Computed values

* Cl-terminated Si(100)-(2×1) (one Cl per dimer atom), one impact of a neutral 75 eV Ar atom, θin = 0°, aimed 0.1 Å from the topmost atom, here Cl, along a line 0.10 Å from Cl 1.9 Å above the top and 0.67 Å from Si in the top level, surface at 0 K, depth below the host's top atom, negative if above: r2SCAN molecular dynamics (remark: the slab is thin for this impact; one trajectory, not a mean) projectile depth position (t = 0.7 fs) -5.61 angstrom, projectile depth position (t = 4.1 fs) -4.96 angstrom, projectile depth position (t = 7.5 fs) -4.31 angstrom, projectile depth position (t = 11 fs) -3.66 angstrom, projectile depth position (t = 15 fs) -3.03 angstrom, projectile depth position (t = 16 fs) -2.92 angstrom
* a-SiO₂ surface with 4.1 Si-CH₃ moieties per nm², one impact of a neutral 25 eV Ar atom, incidence angle 0° from the normal, closest approach of the incident line 0.98 Å to H 1.2 Å up and 1.54 Å to H 1.4 Å up from the top, substrate temperature 0 K, depths taken below the uppermost host atom, with negative values above it: r2SCAN molecular dynamics (remark: one trajectory, not a mean; a learned potential made the glass) projectile depth position (t = 45.2 fs) -0.14 angstrom, projectile depth position (t = 47.5 fs) -0.01 angstrom, projectile depth position (t = 124 fs) 2.49 angstrom, projectile depth position (t = 255.5 fs) 3.08 angstrom, projectile depth position (t = 389.3 fs) 0.08 angstrom, projectile depth position (t = 567.9 fs) -2.96 angstrom